When Zr$_3$O$_3$N$_2$ in Cmc2$_1$ is calculated with r²SCAN, the spontaneous polarisation is 43.3 μC/cm², the switching barrier upper bound is 121 meV/atom, the polar well depth upper bound is 121 meV/atom, the ideal switching field upper bound is 48.2 MV/cm and the non-polar reference's energy above the crystal is 121 meV/atom.

When electrons in Sr4RhNbO8 in Cmmm is calculated with HSE06 with spin–orbit coupling, the Seebeck coefficient at 300 K (doping 1e+18 per cm³) is -499 μV/K, the Seebeck coefficient at 300 K (doping 1e+19 per cm³) is -301 μV/K, the Seebeck coefficient at 300 K (doping 1e+20 per cm³) is -110 μV/K and the Seebeck coefficient at 300 K (doping 1e+21 per cm³) is -20 μV/K.

When Sr$_3$B$_2$S$_6$ in C2/c (at 600 K) is calculated with r²SCAN, the lattice thermal conductivity within one 100 nm grain (a) is 0.90 W/(m K), the lattice thermal conductivity within one 100 nm grain (b) is 0.78 W/(m K) and the lattice thermal conductivity within one 100 nm grain (c) is 0.74 W/(m K).

When holes in Sr2AuSb in Fm-3m is calculated with HSE06 with spin–orbit coupling, the Seebeck coefficient at 600 K (doping 1e+18 per cm³) is 553 μV/K, the Seebeck coefficient at 600 K (doping 1e+19 per cm³) is 363 μV/K, the Seebeck coefficient at 600 K (doping 1e+20 per cm³) is 186 μV/K and the Seebeck coefficient at 600 K (doping 1e+21 per cm³) is 80 μV/K.

When AlCrGeO$_6$ in P4$_2$nm is calculated with r2SCAN+U, the vibrational free energy (50 K) is 83 meV/atom, the vibrational free energy (100 K) is 82 meV/atom, the vibrational free energy (200 K) is 78 meV/atom, the vibrational free energy (298 K) is 67 meV/atom, the vibrational free energy (600 K) is 3 meV/atom and the vibrational free energy (1000 K) is -137 meV/atom.

When LaYO$_2$Te in I4mm (at 600 K) is calculated with r²SCAN, the lattice thermal conductivity within one 100 nm grain (a) is 2.9 W/(m K), the lattice thermal conductivity within one 100 nm grain (b) is 2.9 W/(m K) and the lattice thermal conductivity within one 100 nm grain (c) is 0.91 W/(m K).

We ran r²SCAN on BaSr2O3 in Immm and found that its rms displacement along one axis at 0 K (Ba) is 0.037 Å, its rms displacement along one axis at 0 K (Sr) is 0.040 Å and its rms displacement along one axis at 0 K (O) is 0.066 Å.

When p-type carriers in Ru$_2$ZrSi in Fm$\bar{3}$m is calculated with r2SCAN with spin–orbit coupling (remark: The undoped crystal's own electrons and holes change the coefficient by 10 μV/K or more up to 10¹⁹ per cm³ at 600 K and up to 10¹⁹ at 900 K, and the second set's often at heavier doping and lower temperature too. Those values hang on the gap, and on giving electrons and holes the same relaxation time. HSE06 gives these bands a gap of 0.89 eV), the Seebeck coefficient at 300 K (doping 1e+18 per cm³) is 338 μV/K, the Seebeck coefficient at 300 K (doping 1e+19 per cm³) is 162 μV/K and the Seebeck coefficient at 300 K (doping 1e+20 per cm³) is 60 μV/K.

When wadeite-type K$_2$TiSi$_3$O$_9$ is calculated with r²SCAN, the strongest infrared line is 959 cm-1, the strongest infrared line's intensity is 3993 km/mol, the total infrared intensity is 14884 km/mol and the highest polar longitudinal frequency is 1133 cm-1.

When p-type carriers in Ga$_2$P$_3$O$_9$F$_3$ in P6$_3$/m is calculated with HSE06 with spin–orbit coupling (remark: The holes are so heavy that they may hop rather than move in bands, which the calculation assumes), the highest power factor over relaxation time (300 K) is 4.7 ×10¹⁰ W/(m K² s), the highest power factor over relaxation time (600 K) is 4.8 ×10¹⁰ W/(m K² s) and the highest power factor over relaxation time (900 K) is 5.0 ×10¹⁰ W/(m K² s).

When Ag$_5$(PO$_4$)Se in P4/nmm is calculated with r²SCAN, the formation energy is -0.97 eV per atom.

When Se2S in C2 is calculated with r²SCAN, the powder d is 80.9 pm/V, the largest d with pump and harmonic polarised alike is 134 pm/V and the Miller ratio is 0.218 pm/V.

When Sr$_2$VS$_4$ in Pnn2 is calculated with r2SCAN+rVV10, the rms displacement at 298 K (S, a) is 0.123 Å, the rms displacement at 298 K (S, b) is 0.125 Å and the rms displacement at 298 K (S, c) is 0.121 Å.

We ran r2SCAN+U on NiAu2GaO6 in C2/c and found that its rms displacement along one axis at 298 K (Ni) is 0.062 Å, its rms displacement along one axis at 298 K (Au) is 0.058 Å, its rms displacement along one axis at 298 K (Ga) is 0.070 Å and its rms displacement along one axis at 298 K (O) is 0.078 Å.

When SrMoSbO$_6$ in P$\bar{3}$1c is calculated with r2SCAN+U, the highest phonon frequency is 704 cm-1, the highest longitudinal phonon frequency at gamma is 695 cm-1, the mean phonon frequency is 357 cm-1, the Debye temperature of the mean phonon frequency is 685 K, the widest phonon gap is 23 cm-1 and the zero point energy is 66.4 meV/atom.

We ran r2SCAN with spin–orbit coupling on p-type carriers in Ba$_3$Y$_2$WO$_9$ in P$\bar{3}$m1 and found that its Seebeck coefficient at 600 K (doping 1e+18 per cm³) is 794 μV/K, its Seebeck coefficient at 600 K (doping 1e+19 per cm³) is 596 μV/K, its Seebeck coefficient at 600 K (doping 1e+20 per cm³) is 400 μV/K and its Seebeck coefficient at 600 K (doping 1e+21 per cm³) is 220 μV/K.